Computed values

[HSE06-D3(BJ)//r²SCAN+rVV10 with a CCSD(T) cluster correction] amorphous SiO2 with 4.1 OH per nm², etch step (*O)3SiF + HF(g) + iPrOH(g) → (*O)2SiF2 + *OH + CH3(CH(CH3)(OH))(g) (HF breaking the Si-O back bond, with iPrOH as the proton's relay), at the Si that starts bonded to F at 1.58, O at 1.60, O at 1.61 and O at 1.63 Å, whose 1.61 Å bond breaks, 1.45 nm² cell (remark: not checked against measurements; one patch of a glass that a learned potential made; one site of one small amorphous model; the reference surface relaxed to a lower form; the surface is metastable, as it has a lower form): co-adsorption energy of the two reactant molecules (negative if bound) = -1.38 eV